Simulation summary

According to a model fitted to full electron-phonon transport (PBEsol, on bands fitted to HSE06's), orthorhombic HoAlO3 (holmium orthoaluminate) (No. 62) has a maximum n-type power factor (direction-averaged, from a model fitted to full matrix elements) of 3.6 μW/(cm K²).
According to a model fitted to full electron-phonon transport (PBEsol, on bands fitted to HSE06's), cubic cesium silver aluminum chloride Cs2AgAlCl6 (No. 225) (carriers: both) has a maximum n-type power factor (direction-averaged, from a model fitted to full matrix elements) of 1.3 μW/(cm K²).
According to a model fitted to full electron-phonon transport (PBEsol, on bands fitted to HSE06's), tetragonal silver beryllium tin sulfide Ag2BeSnS4 (No. 82) (carriers: electrons) has a maximum n-type power factor (direction-averaged, from a model fitted to full matrix elements) of 6.0 μW/(cm K²).
According to a model fitted to full electron-phonon transport (PBEsol, on bands fitted to HSE06's), hexagonal potassium sodium arsenide K2NaAs (No. 194) has a maximum n-type power factor (direction-averaged, from a model fitted to full matrix elements) of 8.7 μW/(cm K²).